{"compound": "unsupported (110) nanosheet comprising 6 cationic layers of orthorhombic Pbcn-Hf0.5Zr0.5O2", "system": "pristine surface, alternating planes of hafnium and zirconium, indexed using lattice parameters 5.0, 5.7 and 5.2 Å", "method": "r2SCAN+rVV10", "remark": "not checked against measurements; the k-mesh can miss a band edge", "ionization energy averaged over both surfaces [eV]": 6.65, "mean of the top- and bottom-surface EAs [eV]": 2.10, "calculated E_gap (counting any surface states) [eV]": 4.55}
{"compound": "vacuum-separated ZrO2 (001) slab containing 6 cation planes and constructed from the non-centrosymmetric orthorhombic structure (space group Pca2_1)", "system": "polar axis [001], 2 H2O added to each side of the 27 Å² surface cell, positive and negative refer to the as-cut polarization", "method": "HSE06 on r2SCAN+rVV10 geometries", "remark": "not checked against measurements; the film left that phase as it relaxed, and what it became depends on the search; sensitive to the arrangement of H; the k-mesh can miss a band edge", "ionisation energy EI on the P+ side [eV]": 5.92, "ionization potential (IP) of the negative polar face [eV]": 6.27, "electron affinity (EA) on the face with positive polarisation charge [eV]": 0.65, "electron affinity (negative polarization face) [eV]": 1.00, "calculated E_gap (counting any surface states) [eV]": 5.27}
{"compound": "a free-standing (110) film of 6 cation layers cut from tetragonal (P42/nmc) HfO2", "system": "indexed on a 3.6 × 3.6 × 5.2 Å cell, with 1 × (O replaced by 2 F) on each face per 26 Å² cell", "method": "r2SCAN+rVV10", "remark": "not checked against measurements; it may have no barrier to the lower form; only metastable; the k-mesh can miss a band edge", "IP (surface with the higher vacuum level) [eV]": 8.28, "lower of the two faces' vacuum levels minus the valence band edge energy [eV]": 8.15, "EA (higher-vacuum-level surface) [eV]": 3.65, "electron affinity (EA) on the lower-vacuum-level side [eV]": 3.52, "calculated E_gap (counting any surface states) [eV]": 4.63}